Calculated properties

r²SCAN predicts that RbK₃As₂O₅ (Cm) has an average partial charge on rubidium by Bader partitioning of 0.84 e, an average partial charge on potassium by Bader partitioning of 0.85 e, an average partial charge on arsenic by Bader partitioning of 1.61 e and an average partial charge on oxygen by Bader partitioning of -1.32 e.
r²SCAN predicts that YScCSe (P3̄m1) has a cell volume per atom of 18 Å³ per atom.
r²SCAN predicts that BaMgGe₂ (Pnma) has a shortest Ge–Ge bond length of 2.60 Å, a Mg–Ge nearest-neighbor distance of 2.74 Å and a Ba–Ge nearest-neighbor distance of 3.39 Å.
r²SCAN gives Ca₂Ru₂Ga₂C (C2/m) an electronic density of states at the Fermi level N(EF) of 0.58 per eV per atom.
r²SCAN predicts that KSr₂Ta₃O₁₀ (P4/mmm) has a theoretical band gap of 2.6 eV.
r2SCAN + spin-orbit coupling gives PSeS₃ (P2₁/c) a VB spin splitting of 0.00 meV, a valence-band spin-splitting coefficient α of 0.00 eV Å, a conduction band spin-splitting energy of 0.00 meV and a CB spin-splitting coefficient α of 0.00 eV Å.
r2SCAN+rVV10 shifted to the HSE06 gap predicts that CdZnSe2 (Pnma) has a theoretical blueshift of the absorption onset from the bandgap of 0.37 eV, a direct absorption edge (α = 10 μm⁻¹) of 3.18 eV, an α_direct at λ = 589 nm of 3.1 per μm and a limiting efficiency of a 0.5-micrometre-thick solar cell based on the direct absorption spectrum of 18.9 %.
r2SCAN+U predicts that Ca₂Mn₂O₇ (P1̄) has a largest sphere-integrated spin magnetisation of 1.64 μB.
HSE06 gives Ba₂ScNpO₆ (Fm3̄m) a theoretical smallest direct band-gap energy Eg,dir of 2.97 eV.
r²SCAN gives Pd₈Bi₂Se (Immm) an interband imaginary permittivity ε″ at 3 eV of 12 and an interband imaginary permittivity ε″ at 5 eV of 6.4.
r2SCAN+U+rVV10 predicts that Fe₂Cl₁₃ (P1̄) has a cell volume per atom of 28 Å³ per atom.
r2SCAN+rVV10 gives the 193Ir Mössbauer parameters of Sr₆NiIr (C2/m) an Ir isomer shift δ (vs. Ir metal) of 2.78 mm/s.
r²SCAN gives Ta3W5 (Im-3m) (remark: metallic, and in good metals electrons carry most of the heat) a κel at 300 K from the Wiedemann–Franz relation of 180 W m-1 K-1, a ratio of bulk modulus to shear modulus of 2.69, a longitudinal acoustic velocity of 4.74 km/s, a transverse acoustic velocity of 2.36 km/s, a Debye sound velocity vD of 2.65 km/s, a θD of 310 K and a κ_min of 0.81 W m-1 K-1.
r2SCAN+rVV10 predicts that TaNi₂Sb₂ (Pnma) has a Fermi-level density of states g(EF) in the presence of SOC of 0.52 per eV per atom.
r²SCAN gives WNi₄Pt₅ (P4/mmm) an average volume of tungsten atoms by Bader partitioning of 12.9 Å3, an average volume of nickel atoms by Bader partitioning of 10.1 Å3 and an average volume of platinum atoms by Bader partitioning of 16.5 Å3.
HSE06 gives La₂N (R3̄m) a theoretical band gap of 0.0 eV.
r²SCAN gives mayenite electride (Ca₆Al₇O₁₆) an average volume of calcium atoms by Bader partitioning of 14.5 Å3, an average volume of aluminum atoms by Bader partitioning of 3.6 Å3 and an average volume of oxygen atoms by Bader partitioning of 19.9 Å3.
HSE06 gives Ba₅GaIr₂O₁₁ (Pnma) a theoretical band gap of 1.4 eV.
r²SCAN predicts that PbBAsO5 (P31) has a single-crystal elastic constant C15 of 1.4 GPa.
r²SCAN gives SrIr₂Al₂ (I4/mmm) an average interband ε₂ between 800 and 2500 nm of 26.
r²SCAN predicts that Ba₂Zn₁₇ (R3̄m) has an electronic density of states at the Fermi level N(EF) of 0.34 per eV per atom.
r²SCAN predicts that YZrIrO6 (P-31c) has a cell volume per atom of 13 Å³ per atom.
r²SCAN gives Y₈Si₅As (I4̄) an average volume of yttrium atoms by Bader partitioning of 16.9 Å3, an average volume of silicon atoms by Bader partitioning of 34.0 Å3 and an average volume of arsenic atoms by Bader partitioning of 33.2 Å3.
r²SCAN predicts that BaLa₂Zn₃ (P4/mmm) has an interband imaginary permittivity ε″ at 3 eV of 6.3 and an interband imaginary permittivity ε″ at 5 eV of 4.6.